DFT results

Compound  Space group  Functional  Elastic constant C11 [GPa]  Elastic constant C12 [GPa]  Elastic constant C44 [GPa]
V<sub>2</sub>GaO<sub>4</sub>  Fd-3m, no. 227  SevenNet-l3i5 (machine-learned potential)  204.1  139.3  -27.46